Calculated properties

ScFeGe (P-62m) by r2SCAN, for its lowest face → surface energy 1.55 J/m2, work function 4.24 eV
Sc30C40Cl (C2), no spin by r2SCAN → V/N 12 Å3/atom
Sc3PbC (Pm-3m) by r2SCAN+rVV10 → V/N 19 Å3/atom
TlHP2O7 (P21/c) by r2SCAN+rVV10 → net magnetic moment μ 0.0 μB/atom
Mn3Co20B6 (Fm-3m), (111) surface by r2SCAN → F adsorption energy (r2SCAN) -0.711 eV
Pb16Ti7SnO32 (Cm) by r2SCANh → calculated electronic band gap Eg with SOC included 3.20 eV, ρ_calc 7.09 g/cm^3, ΔE vs. competing phases 124 meV per atom
V2Mo2O11 (R-3m) by r2SCAN+rVV10 → formation enthalpy -2.2 eV per atom
(10-1) Bi5Ir2O12 surface (C2/m) by r2SCAN → H adsorption energy (r2SCAN) -1.08 eV, ΔE_ads(CH3) at the r²SCAN level 0.11 eV, r2SCAN adsorption energy of H relative to that of CH3 -1.19 eV
Ti3AsN (Cmcm) by r2SCAN → elongation ratio of the Wulff shape 1.48, flatness of the equilibrium crystal shape 1.01, proportion of the equilibrium particle surface occupied by the dominant facet type 65 %, Wulff-shape surface energy Σγ_hkl A_hkl/ΣA_hkl 1.65 J/m2, formation energy E_f of 5 nm NPs -1.208 eV per atom, degree of sphericity of the equilibrium crystal habit 0.86
Cu2HgSiTe3Se (Cm), (110) surface by r2SCAN+rVV10 → surface formation energy 0.5 J/m2
LuTiO3Br (C2/m) by HSE06 (remark: without LO-TO splitting) → highest optical phonon frequency at Γ 771 1/cm
Be2GeSiN4 (I-4), point defect Pd_Ge by the study of a defect (r2SCAN, against HSE06's band edges) → defect formation enthalpy at mid-gap EF under the growth conditions most favourable to the defect 6.65 eV
ZnBeSe2 (I-42d) by HSE06 → calculated smallest direct gap 3.60 eV, ρ_calc 4.86 g/cm^3, ΔE vs. competing phases 13 meV per atom
Zn7Ta8WO28 (P1) by HSE06 → calculated energy band gap 1.8 eV
GaZr4N3 (P6_3/mmc), point defect B_i by r2SCAN → binding energy (BE) of one additional B atom -0.33 eV, relaxation volume of one B interstitial -2.2 Å3, net cell magnetic moment change ΔM for one added B atom 0.00 μ_B
In7AlP8 (F-43m) by HSE06 → calculated energy band gap 1.7 eV
wurtzite LiBr (P6_3mc) by r2SCAN → bulk modulus B0 21 GPa [observed: LiBr (NaCl structure, Fm-3m): bulk modulus 23.8 GPa (298 K, adiabatic)]
SrAl2O4 (P21) by r2SCAN → bulk modulus B0 87 GPa
(110) AgAuCd2 surface (Fm-3m) by r2SCAN → H adsorption energy (r2SCAN) 0.21 eV, ΔE_ads(OOH) at the r²SCAN level 3.452 eV, r2SCAN adsorption energy of H relative to that of OOH -3.24 eV
Th8Pd30Zn2O (P4/mmm), no spin by r2SCAN → ρ_calc 12.04 g/cm^3, E_coh 5.09 eV per atom, DOS at the Fermi level 0.212 per eV per atom
CoO2 (Pnnm) by r2SCAN+U → rigidity modulus 152 GPa, Young's modulus 378 GPa
(11-20) Fe2Co3Ge surface (P-3m1), slab: large by RPBE → RPBE ΔE_ads(*O) -0.40 eV
TiCr3Ge2C2 (P3m1) by r2SCAN → rigidity modulus 93 GPa, Young's modulus 215 GPa
vacancy-ordered double perovskite Cs2HfI6 by r2SCAN+rVV10 → net magnetic moment μ 0.0 μB/atom